Calculations on MgAgLa4HgSn (Pmmm) with HISS yield a mean density of states in a window of roughly ±0.4 eV centred on E_F of 0.729 states/eV per atom and a maximum zone-centre vibrational frequency of the computational cell of 199.1 cm⁻¹.

With PBEsol, we obtain for YIr4Ga6 (I-42m) a C33 of 226.0 GPa, a C44 of 34.05 GPa, a Poisson's ratio (Voigt–Reuss–Hill average) of 0.391, an isotropic aggregate V_P of 4.277 km s⁻¹, a transverse wave speed c_T in a polycrystalline solid of 1.813 km s⁻¹ and an elastic-constant Debye temperature T_D of 234.2 K.

Calculations on a neutral N-site vacancy (VN) in ZrTiN2 (#141) (32-atom supercell) with r2SCAN+SOC yield a mean density of states in a window of roughly ±0.4 eV centred on E_F of 0.417 states/eV per atom.

Calculations on SrYAgSe3 (#11) with TASK yield a m_h* (harmonic average over directions) of 0.753 m₀.

Calculations on a Mo atom occupying a Zr lattice site (MoZr) (next to 12 Cr, 3 Ta and 1 Zr) in Zr3TaCr8 (#8) (1-in-9 replacement) with r²SCAN yield a mean density of states in a window of roughly ±0.4 eV centred on E_F of 0.700 states/eV per atom.

Calculations on Ca3ZnAl3Sn2 (#157) with r²SCAN yield a lattice constant a of 7.343 Å and a c-axis lattice parameter of 4.475 Å.

Calculations on a Pb atom occupying a Ge lattice site (PbGe) (6-fold site) in Al6Ge5 (#167) (1-in-20 replacement) with PET-OMat-S (machine-learned potential) yield a ΔE_sub of 0.95 eV.

With r²SCAN, we obtain for ilmenite CdSnO3 a calculated largest spacing between adjacent energy levels near the Fermi level of 1.799 eV and a calculated gap between the highest occupied and lowest unoccupied levels of 1.799 eV. Measurements on it find a band gap of 3.07 eV (ilmenite).